| Compound | Space group | System | Theory | Remark | Result |
|---|---|---|---|---|---|
| cubic Cu | Fm-3m | Cl_Cu + N_i defect complex, cell with 108 lattice sites, defect–defect distance 3.84 Å, 1 bridging host atom, N 6-fold coordinated to Cu | r²SCAN | - | change in the relaxation volume on pairing 0.4 Å³; largest displacement of a host atom 0.20 Å; Bader charge of Cl -0.61 e; shortest Cl-Cu distance 2.43 Å; displacement of Cl off the lattice site 0.25 Å; Bader charge of N -1.21 e |
| bulk Cr2O3 crystal | R-3c | etch reaction 1/2 Cr2O3(s) + 3 Hhfac(g) → Cr(hfac)3(g) + 1.5 H2O(g) | rev-vdW-DF2//r2SCAN+rVV10 | only r2SCAN+rVV10 has a lab check's verdict | overall reaction energy per atom removed -0.66 eV |
| hydrogen abstraction from CH3OH* by hfac* yielding CH3O* and Hhfac* on the (211) face of rhodium | - | Hhfac: hexafluoroacetylacetone (enol), hfac: hexafluoroacetylacetonate | harmonic transition-state theory on r2SCAN+rVV10//rev-vdW-DF2 | the same calculation in rev-vdW-DF2 missed its lab check on barriers; the slab's lower magnetic state isn't used | log10 of the forward rate constant in s⁻¹ (200 °C, per site at unit coverages) 8.5; log10 of the forward rate constant in s⁻¹ (300 °C, per site at unit coverages) 9.1; log10 of the forward rate constant in s⁻¹ (400 °C, per site at unit coverages) 9.6; log10 of the backward rate constant in s⁻¹ (300 °C, per site at unit coverages) 7.0 |
| gas-phase reaction NbH5 + NH3 → NbH4(NH2) + H2 | - | - | CCSD(T)//ωB97M-V | not checked against measurements; the reactants first form a complex; the barrier from the reactants' complex may be much higher | activation enthalpy at 298 K (one step, from separated reactants) -49.0 kJ/mol |
| amorphous indium gallium oxide with an atomic In:Ga ratio of 3:1 | - | O atom (bonded to 4 In at 2.09 to 2.31 Å) (the lower in coupling of 2 such), melt-quench model no. 1, without defects | LAK on r2SCAN geometries | such values missed their lab check; a learned potential made the glass | quadrupole coupling C_Q of ¹⁷O 2.03 MHz |
| bulk La2O3 crystal | P-3m1 | etch reaction 1/2 La2O3(s) + 3 HCl(g) + 2 PMe3(g) → LaCl3(PMe3)2(g) + 1.5 H2O(g) | ωB97M-V//r2SCAN+rVV10 | only r2SCAN+rVV10 has a lab check's verdict; the last uptake includes an O atom's return to its site | overall reaction energy per atom removed -1.57 eV |
| single water molecule incorporated molecularly or as two hydroxyl groups in amorphous indium gallium zinc oxide (In:Ga:Zn = 1:3:6) | - | at a site beside a void where it rests at charge 0 as two hydroxyls, with O bonded to Zn at 1.95 Å, Zn at 1.99 Å, Ga at 2.29 Å, and O bonded to Zn at 1.95 Å, Zn at 2.02 Å, Fermi level at the conduction band minimum, against water vapour | r²SCAN | a learned potential made the glass; not checked against measurements, and a related check on crystals missed; without dispersion; one site in one model | formation energy (charge 0) -0.79 eV |
| gas-phase reaction SnMe(NMe2)3 + H2O → SnMe(NMe2)2(OH) + HNMe2 | - | - | ωB97M-V//PBE0-D3(BJ) | not checked against measurements; the barrier from the reactants' complex may be much higher | activation enthalpy at 298 K (one step, from separated reactants) 0.1 kJ/mol; Gibbs energy of activation at 298 K and 1 bar (one step, from separated reactants) 48 kJ/mol; Gibbs energy of activation at 500 K and 1 bar (one step, from separated reactants) 79 kJ/mol; Gibbs energy of activation at 700 K and 1 bar (one step, from separated reactants) 110 kJ/mol |
| bilayer of WSSe (S-W-Se from the bottom) on MoSe2 sliding from AbA BaB to AbA CbC stacking | - | site letters run upward, cations lowercase and anions uppercase, layers constrained to equal in-plane lattice constants | r2SCAN+rVV10 | not checked against measurements | interlayer binding energy (in AbA BaB stacking) 21.68 meV/Å²; sliding barrier (out of AbA BaB stacking) 22.04 meV per unit cell; sliding barrier per area (out of AbA BaB stacking) 2.384 meV/Å²; sliding barrier (out of AbA CbC stacking) 5.68 meV per unit cell; peak interlayer shear stress (out of AbA BaB stacking) 527 MPa |
| gas-phase dissociative ionization e⁻ + TeH(tBu) → Te(tBu) + H⁺ + 2 e⁻ | - | - | r2SCAN-D4//ωB97X-D3(BJ) | not checked against measurements | thermochemical threshold energy at 0 K 16.29 eV |
| gas-phase reaction TaF4(NHtBu) → TaF4 + NHtBu | - | - | a collision-limit estimate on PBE0-D3(BJ) | not checked against measurements | log10 of an upper bound on the high-pressure rate constant in s⁻¹ (200 °C) -21.2; log10 of an upper bound on the high-pressure rate constant in s⁻¹ (300 °C) -14.0; log10 of an upper bound on the high-pressure rate constant in s⁻¹ (400 °C) -8.9 |
| asymmetric 61.9° grain boundary (1 -5 5)/(-7 -1 1) (Σ17) in L12 Al3Li | - | - | LAK + Landauer transport | the same calculation in r2SCAN missed its lab check on pure metals' clean boundaries | specific resistance 0.919 fΩ m²; mean electron reflection probability 45.5 %; Landauer conductance per area 0.4953 ×10¹⁵ S/m² |
| gaseous Mg(OH)(OiPr) | - | name: hydroxo(isopropoxo)magnesium | ωB97X-D3(BJ) | - | Mg-O distance (center to ligand) 1.763 Å; O-Mg-O angle 179 degrees |
| diamond cubic Si | Fd-3m | Au on Si's site next to interstitial H, charge 0, spin 1, about Cs symmetry, nucleus: Si with 4 Si at 2.36 to 2.37 Å, 6.01 Å from the atom with the most spin, mean of 2 alike | DD-PBE0 on HSE06 geometries | the ground state is unsure | net spin on the atom (in its Voronoi cell) 0.032 electrons |
| hexagonal Rh3La | P63/mmc | r²SCAN geometry | PBEsol + Boltzmann transport with a constant relaxation time | the same calculation in r2SCAN missed its lab check on Hall coefficients for a constant mean free path | ordinary weak-field Hall coefficient at 295 K (negative if electron-like) (field along a) -2.37 ×10⁻¹⁰ m³/C; ordinary weak-field Hall coefficient at 295 K (negative if electron-like) (field along c) 1.12 ×10⁻¹⁰ m³/C; ordinary weak-field Hall coefficient at 295 K (negative if electron-like) (averaged over directions) -1.21 ×10⁻¹⁰ m³/C |
| a-InGaZnO4 at a low density of 5.53 g/cm³ | - | O atom (bonded to 1 In and 2 Ga; 3.90 Å from the defect) at interstitial H (charge -1; as H on metal; nearest metals Zn at 1.6 Å, Ga at 2.0 Å, Zn at 3.0 Å, Zn at 3.1 Å and In at 3.2 Å) | LAK on r2SCAN geometries | such values missed their lab check; a learned potential made the glass; usually not the lowest form at this charge | quadrupole coupling C_Q of ¹⁷O 4.31 MHz |
| Al-terminated NiAl(100) with one Ni atom 1.4 Å below the surface replaced by Cl | - | - | rev-vdW-DF2 | this method missed its lab check on pure metals; metastable, as the impurity lies over 1 eV lower away from the site | segregation energy (from the like site 4.3 Å deep, negative if this site is favored) -0.39 eV |
| amorphous SiO2 with 4.1 OH per 100 Å² of surface | - | reaction [C4H9O3P]H* + Hf(NEtMe)4 → [C4H9O3P]Hf(NEtMe)3* + HNEtMe (Hf(NEtMe)4 = tetrakis(ethylmethylamido)hafnium) at a full inhibitor layer of butylphosphonic acid (bound by BuPO3H2 + OH* → PC4H10O3* + H2O; 3.4 per nm²), slab cell with a surface area of 1.45 nm² | HSE06-D3(BJ)//r2SCAN+rVV10 | not checked against measurements; one patch of a glass that a learned potential made; the slab has a lower form; the top may be a constrained point on the way into the layer | transition-state energy (relative to the separated reactants) -0.27 eV |
| Ti at the coincidence interface of Mo(110) with TiN(001) | - | one solute atom per 0.84 nm², matched at 12:10 surface cells, rotated by 26.2°, TiN strained by -1.9% and -4.1% | r²SCAN | not checked against measurements; an idealized interface, with no sites tried inside the TiN; the fracture surfaces are metastable | free-surface segregation energy from a substitutional site in bulk Mo (negative if bound) (solute on the TiN fracture surface) 3.56 eV |
| 5-layer stack of WS2 in AbA CaC AbA BaB AbA stacking | - | site order: bottom to top, uppercase = anion | LDA | not checked against measurements | valence band maximum relative to the vacuum above -5.305 eV; conduction band minimum relative to the vacuum above -4.357 eV |
| Hf-site co-substituted SrHfO3 perovskite (1 Al + 1 Nb, 8-f.u. cell) | - | most stable configuration found, fully relaxed, P-1 symmetry, pseudocubic a ≤ b ≤ c | PBEsol | the same calculation in r2SCAN+rVV10 missed its lab check | soft-mode frequency along a 64 cm-1; soft-mode frequency along b 64 cm-1; soft-mode frequency along c 64 cm-1; soft-mode share of the ionic permittivity along a 0.17; soft-mode share of the ionic permittivity along b 0.32; soft-mode share of the ionic permittivity along c 0.18 |
| the gas-phase reaction SnMe(NH2)3 → Sn(NH2)3 + Me | - | - | a collision-limit estimate on r2SCAN-D4//PBE0-D3(BJ) | not checked against measurements | log10 of an upper bound on the high-pressure rate constant in s⁻¹ (200 °C) -8.1; log10 of an upper bound on the high-pressure rate constant in s⁻¹ (300 °C) -3.6; log10 of an upper bound on the high-pressure rate constant in s⁻¹ (400 °C) -0.4 |
| clean NiSi(010) surface (indexed in Pnma with b as the shortest axis) | - | Cl atom (bonded to Si) of intact adsorbed SiCl4, θ = 0.89 nm⁻² | RPBE ΔSCF on r2SCAN+rVV10 geometries | its lab check passed, but had no case like this; the thin slab distorts; the surface is metastable, as it has a lower form; at best metastable, as a reacted form is lower; a charge-transfer final state, so the main line may lie higher | core-level Cl 2p3/2 binding energy (from the Fermi level, calibrated to one measured line) 199.51 eV |
| gas-phase dissociative electron attachment e⁻ + InF3(SMe2) → InF2(SMe2)⁻ + F | - | - | B2GP-PLYP-D3(BJ)//ωB97X-D3(BJ) | not checked against measurements | thermochemical threshold energy at 0 K 2.05 eV |
| first transition state in the aqueous oxidation of the Si-Ge bond of SiHF2-GeH3 (a cluster model of SiGe) by H2O2 | - | 3 further explicit waters, etchant at 1 mol/L, multistep oxidation; at this point: Si-O forms and H transfer | B3LYP-D4/C-PCM | - | Si-Ge distance (bond to the leaving group) 2.400 Å; magnitude of the imaginary frequency 448 cm-1; Si-O distance (forming bond) 1.977 Å; angle between the forming bond and the bond to the leaving group 86 degrees |
| orthorhombic TiSi2 | Fddd | Mn in an interstitial position (Mn_i) | RPBE on r2SCAN geometries | not checked against measurements | solution energy (against bulk Mn) 1.95 eV |
| AlF3/RhAl(110) with mixed Al/Rh termination | - | - | detailed balance with unit sticking on optB88-vdW//rev-vdW-DF2 | the same calculation in rev-vdW-DF2 missed its lab check on binding energies | log10 of the desorption rate constant in s⁻¹ (200 °C) -4.8; log10 of the desorption rate constant in s⁻¹ (300 °C) -1.1; log10 of the desorption rate constant in s⁻¹ (400 °C) 1.5 |
| cubic Nb | Im-3m | freestanding 0.57-nm-diameter nanowire oriented along the [111] direction, 4 atoms in one repeat length | r²SCAN | magnetic here, unlike the bulk, perhaps spuriously | density of states at the Fermi level 0.917 states/(eV atom) |
| cubic Pd | Fm-3m | H in an interstitial position (H_i), alternative low-energy site, H coordinated by 6 Pd, 1.96 Å from the nearest ideal Pd position | RPBE on rescaled r2SCAN geometries | not checked against measurements; run without spin, though r2SCAN would give the crystal moments | relative energy (above r2SCAN's most stable site, which has H next to 4 Pd; without zero-point energy) -0.02 eV |
| amorphous In-Ga-Zn oxide (In:Ga:Zn = 1:1:2) | - | O atom (bonded to 1 In and 3 Zn; 3.92 Å from the defect) at interstitial H (charge -1; as a hydroxyl; nearest metals Zn at 2.4 Å, Zn at 2.5 Å, Zn at 2.6 Å, In at 2.8 Å and Zn at 3.1 Å) | r²SCAN | such values missed their lab check; a learned potential made the glass; it may ionize in a larger cell; metals trap two of the electrons, and in HSE06 such forms are almost never as stable as charge +1; the sign means little, as η is near 1 | quadrupole coupling C_Q of ¹⁷O 2.73 MHz; field-gradient asymmetry η 0.94 |
| gas-phase ion-pair formation e⁻ + GeMe(OH) → GeMe⁺ + OH⁻ + e⁻ | - | - | r2SCAN-D4//ωB97X-D3(BJ) | not checked against measurements | thermochemical threshold energy at 0 K 9.84 eV |
| amorphous In-Ga-Zn oxide (In:Ga:Zn = 2:1:1) | - | In atom (bonded to 5 O; 2.74 Å from the defect) at interstitial H (charge +1; as a hydroxyl; nearest metals In at 2.6 Å, Ga at 2.6 Å, In at 2.7 Å, Ga at 2.8 Å and In at 2.8 Å) | HSE06 on r2SCAN geometries | such values missed their lab check, which had only other elements; a learned potential made the glass; the sign means little, as η is near 1 | quadrupole coupling C_Q of ¹¹⁵In -239 MHz |